Crystal	Symmetry	Case	Theory	Remark	Result	experiment
ordered In0.75Al0.25P0.625As0.375	#1	N_P defect (site 3 of 5), 1/10 substitution	DD-RSH-CAM	-	calculated largest energy gap near the Fermi level 0.818 eV; calculated highest occupied to lowest unoccupied eigenvalue gap 0.818 eV	-
stannite-type CuMn2InSe4	I-42m	neutral Mn vacancy, 32-atom cell	r²SCAN	-	total spin moment per cell 3 μ_B; maximum site-projected spin moment 4.391 μ_B	-
Sr2Cu	I4/mmm	(110) surface, 8.0 Å film	HSE	-	electronic DOS in a window of about ±0.2 eV centered on the Fermi energy 0.795 states/eV per atom	-
Y3ZnN (yttrium zinc nitride)	#63	-	HSE	doubtful: it includes the strain energy of another functional's geometry	ΔEf -0.85 eV per atom	-
Pd-Ni-Au compound Pd2NiAu	#166	-	EAM (force field)	-	Voigt–Reuss–Hill shear modulus 41.59 GPa; polycrystalline Young's modulus (Hill) 115.5 GPa; single-crystal elastic constant C11 241.0 GPa; single-crystal elastic constant C12 144.1 GPa; single-crystal elastic constant C13 130.4 GPa; single-crystal elastic constant C33 251.7 GPa	-
Y-Pd-Mg-Ga compound Y6Pd4MgGa	#139	-	HSE	-	V/N 22.8 Å³ per atom	-
SmTlSe2 (samarium thallium selenide)	#166	-	HISS	-	magnetic moment 1.29 μ_B/atom	-
Ti5C4N	#166	B_C defect (site 2 of 2), 1/16 substitution	PET-MAD-S 1.6 (machine-learned potential)	-	substitutional energy 1.35 eV	-
Sc-Cu-Zn compound Sc3Cu2Zn3	#189	-	r²SCAN	-	unit-cell parameter a 6.691 Å; length of lattice vector c 3.538 Å	-
Mn-Co-Al compound Mn2Co3Al	#65	-	GGA-PBEsol	without LO-TO splitting	highest-frequency Γ mode without LO–TO splitting 383 cm-1	-
CdSiPAs	#24	B_Si defect, 1/10 substitution	HSE	-	calculated largest energy gap near the Fermi level 1.726 eV; calculated highest occupied to lowest unoccupied eigenvalue gap 0.000 eV	-
ordered In0.5Al0.5S	#140	neutral V_S defect, vs. pure elements, 32 atoms/cell	MACE-MPA-0 (machine-learned potential)	-	E_form 3.12 eV	-
Cr3Si-type PtTi3	-	Ta_Ti defect, 1/24 substitution	optB88-vdW	-	electronic DOS in a window of about ±0.4 eV centered on the Fermi energy 1.191 states/eV per atom	-
SrNi2Ge (strontium nickel germanide)	#194	neutral V_Ni defect, cell size N_atoms = 32	HSE	-	electronic DOS in a window of about ±0.4 eV centered on the Fermi energy 0.426 states/eV per atom	-
CaRuFeSi2 (calcium ruthenium iron silicide)	#119	Ni_Fe defect, 1/5 substitution	BLYP	-	electronic DOS in a window of about ±0.4 eV centered on the Fermi energy 0.658 states/eV per atom; near-EF spin polarization -31.31 %; total spin moment per cell 5.907 μ_B; maximum site-projected spin moment 1.529 μ_B	-
Ba-Mg-In compound Ba4MgIn	#123	neutral V_Ba defect (4-fold site), vs. pure elements, 24 atoms/cell	vdW-DF2	doubtful: it includes the strain energy of another functional's geometry	E_form 1.10 eV	-
Ta-Al compound Ta2Al3	#43	-	GGA-PBEsol	-	ΔEf -0.20 eV per atom	Ta2Al3 (phase not stated): formation enthalpy = -94.6 kJ/mol (298 K, Knudsen effusion mass spectrometry)
YAu3	Pmmn	Cu substituting for Au (site 1 of 2), 1 in 24	r²SCAN	-	unit-cell parameter a 4.999 Å; b-axis lattice constant 6.189 Å; length of lattice vector c 5.094 Å; ⟨d⟩ from the doped site to its 12 NNs 2.984 Å; volumetric strain based on volume per atom -0.680 %	-
TaMo3Se8 (tantalum molybdenum selenide)	#6	Fe_Mo defect (site 3 of 3), 1/6 substitution	rVV10	-	substitutional energy 1.25 eV	-
Co4AlB (cobalt aluminum boride)	#97	-	vdW-DF	-	magnetic moment 0.68 μ_B/atom	-
Fe-Co-Ni compound FeCo3Ni3	#160	(11-20) face, d_slab = 3.7 Å	MEAM (force field)	-	surface formation energy 2.07 J/m^2	-
Sb2STe2	#166	nanosheet, N = 2 layers	r²SCAN+D3(BJ)	-	electron effective mass 0.11 m₀	-
Y-Ir-Zn compound YIrZn	#157	Gd_Y defect, 1/9 substitution	HSE	-	electronic DOS in a window of about ±0.4 eV centered on the Fermi energy 0.383 states/eV per atom; near-EF spin polarization 2.26 %; total spin moment per cell 7.115 μ_B; maximum site-projected spin moment 7.082 μ_B	-
TiMoAl4	I-4m2	neutral Al vacancy (next to 8 Al and 4 Mo), 48-atom cell, from the pure elements	GGA-PBEsol	doubtful: it relaxed to a cell whose proportions differ from the given one's by over 8%	E_form 1.50 eV	-